Calculated properties

At the RPBE on rescaled r²SCAN geometries level, one H atom captured by the C monovacancy in VC in Fm-3m (H next to 6 V) (remark: not checked against measurements; run without spin, though r2SCAN would give the crystal moments) shows a binding energy E_b between the vacancy and the H interstitial (zero-point vibrations omitted, positive if binding is favourable) of 1.62 eV and a H–vacancy binding energy (relative to interstitial H, positive for attraction, with r2SCAN ZPE correction) of 1.77 eV.
At the ωB97X-D3(BJ) level, gaseous SiCl3(SH)⁻ (doublet, anion of: trichloro(sulfanyl)silane) shows a length of the shortest bond between central Si and ligand Cl of 2.117 Å, a longest Si–Cl distance from the central atom to a ligand of 2.277 Å, a silicon–sulfur distance of 2.166 Å, a smallest chlorine–silicon–chlorine angle of 96 °, a maximum Cl-Si-Cl angle of 161 ° and a minimum Cl-Si-S angle of 92 °.
According to RPBE on rescaled r²SCAN geometries, F trapped at a vacancy of Ta in TaC in Fm-3m (F next to 5 Ta and 7 C, host C displaced off the lattice sites, including the vacancy's formation, F taken from F2 gas, removed Ta referred to the pure element) (remark: not checked against measurements) has a heat of solution without zero-point correction of 3.36 eV and a solution energy E_sol with r²SCAN ZPE of 3.37 eV.
At the HSE06-D3//r²SCAN+rVV10 level, SiMe3Cl adsorbed on bare monoclinic HfO2(001) (coverage 0.95 per nm², reacted: split into SiC3H9 (on O) and Cl (on Hf), 1 Si-Cl bond opened) (remark: not checked against measurements; the surface is metastable, as it has a lower form; other products may be lower) shows an E_ads for reactive adsorption from the gas phase (negative if exothermic) of -3.29 eV.
According to DFT (r2SCAN), an H atom (of a hydroxyl; nearest O at 0.974 and 2.00 Å; its O has Zn at 1.96 Å (which has 5 O), Zn at 2.11 Å (5 O), In at 2.26 Å (5 O)) at interstitial H (charge +1; as a hydroxyl; nearest metals Zn at 2.3 Å, Zn at 2.4 Å, In at 2.5 Å, Ga at 2.7 Å and Ga at 3.4 Å) in amorphous InGaZnO4 of low density (5.53 g/cm³) (remark: such values missed their lab check, which had only other elements; a learned potential made the glass) has a ²H C_Q of 0.272 MHz and an EFG asymmetry parameter η of 0.03.
At the r²SCAN-D4/SMD//B3LYP-D4 level, HF2⁻ attack on an AlF2(H2O)-OAl(OH)2(H2O) cluster representing Al2O3 with Al–O bond rupture in aqueous medium (3 further explicit waters, etchant at 1 mol/L, a path on which the metal first binds the new group) (remark: this method missed its lab check; includes the metal's uptake of water; the metal may hold too few waters; forms with a further bridge, which can be much lower, were left out) shows a Gibbs free energy of the product complex relative to the separated reactants at 25 °C of -62.7 kJ mol⁻¹.
According to PBEsol + non-self-consistent spin-orbit coupling on rescaled r²SCAN geometries, an unsupported nanowire of diameter 1.18 nm with its axis along [111], made of Mo in Im-3m (19 atoms per repeat, 300 K, current along the wire) (remark: not checked against measurements) has a ballistic conductance for a Fermi level shift of -0.2 eV of 16.1 G₀, a ballistic conductance for a Fermi level shift of -0.1 eV of 17.2 G₀, a ballistic conductance for a Fermi level shift of +0.1 eV of 19.6 G₀ and a ballistic conductance for a Fermi level shift of +0.2 eV of 24.0 G₀.
At the hybrid DFT (HSE06) level, interstitial Fe in wurtzite GaN in P63mc (charge +1, spin 3/2, about C3v symmetry, nucleus: Ga with 4 N at 1.94 to 1.97 Å, 4.06 Å from the atom with the most spin, mean of 3 alike) shows a ⁶⁹Ga quadrupole coupling constant of 7.66 MHz, an EFG asymmetry parameter η of 0.26, a spin density integrated over the atom's Voronoi cell of 0.005 electrons, a spin-up minus spin-down s occupation in the atom's PAW sphere of 0.002 electrons and a spin-up minus spin-down p occupation in the atom's PAW sphere of 0.003 electrons.